Crystal	Case	Functional	Mo–Al distance for the extra bond between the two reactants [Å]	Mayer bond order of the extra molybdenum–aluminum bond connecting the two reactant fragments	Mo–C distance for the extra bond between the two reactants [Å]	Mayer bond order of the extra molybdenum–carbon bond connecting the two reactant fragments	net Hirshfeld charge on the first reactant moiety [e]	net spin population on the first reactant fragment
an intermediate of the gas-phase ligand exchange MoCl4 + Al(C2H5)3 → Mo(C2H5)Cl3 + Al(C2H5)2Cl	triplet, with both the old and the new bonds	ωB97X-V	2.66	0.20	2.63	0.36	-0.17	1.94